Calculated properties

| Compound | Symmetry | System | Functional | Remark | Result |
|---|---|---|---|---|---|
| La4Ni5PtMn2Si8 | I-42m, #121 | - | HSE06 | - | average DOS within approximately ±0.4 eV of the Fermi level 0.363 states/eV per atom; spin polarisation of the electronic states near the Fermi level -0.73 %; largest atomic spin magnetic moment 4.119 μ_B; La2Ni3MnSi4–La2Pt3MnSi4 mixing energy (P-4m2 endmembers as reference) -13.20 meV atom⁻¹ |
| Mn4ZnN3 | P6_3/mmc, #194 | - | rev-vdW-DF2 | - | average DOS within approximately ±0.4 eV of the Fermi level 0.616 states/eV per atom; spin polarisation of the electronic states near the Fermi level -26.04 %; largest atomic spin magnetic moment 2.305 μ_B |
| V2CS | R-3m, #166 | neutral vacancy on the vanadium sublattice, 28 atoms per supercell | r2SCAN+D3(BJ) | - | average DOS within approximately ±0.4 eV of the Fermi level 0.574 states/eV per atom |
| NbTi2TeSe5 | Cm, #8 | - | r2SCAN+SOC | - | average DOS within approximately ±0.4 eV of the Fermi level 0.478 states/eV per atom |
| CsCl-type VRu | - | substitutional Lu impurity at the vanadium site, 1 in every 16 substituted | LDA | doubtful | average DOS within approximately ±0.4 eV of the Fermi level 1.446 states/eV per atom |
| Ga2Al3N3P2 | R3m, #160 | substitutional S impurity at the P site (next to 1 Al and 3 Ga), 1 in every 8 substituted | r²SCAN | - | average DOS within approximately ±0.4 eV of the Fermi level 0.077 states/eV per atom |
| Sn3Sb2As | I4/mmm, #139 | - | r2SCAN+D3(BJ)-ATM+SOC | - | average DOS within approximately ±0.4 eV of the Fermi level 0.424 states/eV per atom |
| MgAgSn | I4/mmm, #139 | substitutional Au impurity at the Ag site, 1 in every 10 substituted | HSE06 | - | average DOS within approximately ±0.4 eV of the Fermi level 0.310 states/eV per atom |
| Ca2NiAgC | P4/mmm | neutral C-on-Ni antisite, 30-atom cell | LDA | - | average DOS within approximately ±0.4 eV of the Fermi level 0.447 states/eV per atom |
| Ti9In2Pd16 | C2/m, #12 | well-separated dopants | PBEsol | - | average DOS within approximately ±0.4 eV of the Fermi level 0.524 states/eV per atom; pair interaction energy (negative = attractive) 0.087 eV |
| C15 TiCr2 | - | substitutional Hf impurity at the Cr site, 1 in every 16 substituted | r2SCAN+rVV10 | - | average DOS within approximately ±0.4 eV of the Fermi level 0.717 states/eV per atom |
| Sr2Zn3Ga5 | P-4m2 | - | mTASK | doubtful | average DOS within approximately ±0.4 eV of the Fermi level 0.264 states/eV per atom |
| LaAu2GaSi | P4/nmm, #129 | neutral Ga antisite on the La site, 40 atoms per supercell | HSE06 | - | average DOS within approximately ±0.4 eV of the Fermi level 0.323 states/eV per atom |
| NiNbO4 | C2/m | - | PBEsol | - | average DOS within approximately ±0.4 eV of the Fermi level 0.393 states/eV per atom; arithmetic mean of the Voigt and Reuss shear moduli 58.82 GPa; Hill-averaged Young's modulus 158.6 GPa; ν_VRH 0.348; longitudinal sound velocity v_l (polycrystalline) 7.080 km/s; S-wave velocity of the polycrystalline material 3.418 km/s |
| TaMo4CN4 | P3m1, #156 | neutral vacancy on the Mo sublattice (site 4 of 4), 40 atoms per supercell | r2SCAN+D3(BJ) | - | average DOS within approximately ±0.4 eV of the Fermi level 0.411 states/eV per atom |
| Sc4HfN4 | I4/m, #87 | substitutional Ta impurity at the Hf site, 1 in every 4 substituted | r²SCAN | - | average DOS within approximately ±0.4 eV of the Fermi level 0.345 states/eV per atom |